triclinic Re2STe3 (P-1) was studied in rVV10, where its formation enthalpy equals -0.18 eV atom⁻¹. Within PET-OMat-S+D3(BJ) (machine-learned potential), monoclinic AgCaLaTe3 (P21/m) is found to have a formation enthalpy of -1.25 eV atom⁻¹. rhombohedral germanium selenide (R-3m) was studied in HSE (remark: doubtful: it includes the strain energy of another functional's geometry), where its formation enthalpy equals -0.23 eV atom⁻¹. Experimentally, GeSe (Pnma) has a formation enthalpy of -50.3 kJ/mol (298.15 K, fluorine combustion calorimetry). Within PET-MAD-S 1.6 (machine-learned potential), tetragonal InN8Sc7 (P4/mmm) is found to have a formation enthalpy of -1.94 eV atom⁻¹. cubic Mn3MoV4 (Im-3m) was studied in r²SCAN (remark: doubtful), where its formation enthalpy equals -0.18 eV atom⁻¹. monoclinic AsRuS (P21) was studied in PET-OMAD-S (machine-learned potential), where its formation enthalpy equals -0.56 eV atom⁻¹. monoclinic Au6Bi3In2Sb (Pm) was studied in optB88-vdW (remark: doubtful: it includes the strain energy of another functional's geometry), where its formation enthalpy equals -0.01 eV atom⁻¹. MnCo2 (Cmcm) was studied in PET-OMat-S (machine-learned potential), where its formation enthalpy equals 0.02 eV atom⁻¹. tetragonal GaRuSr (P4/nmm) was studied in optB88-vdW (remark: doubtful: it includes the strain energy of another functional's geometry), where its formation enthalpy equals -0.29 eV atom⁻¹. tetragonal Sr3YZn4 (P4/mmm) was studied in GGA-PBEsol, where its formation enthalpy equals -0.19 eV atom⁻¹. Within r²SCAN+SOC, Pd7Cu4In (P-1) (remark: doubtful: it includes the strain energy of another functional's geometry) is found to have a formation enthalpy of -0.20 eV atom⁻¹. cubic PdTiZn2 (F-43m) was studied in HSE (remark: doubtful: it includes the strain energy of another functional's geometry), where its formation enthalpy equals -0.45 eV atom⁻¹.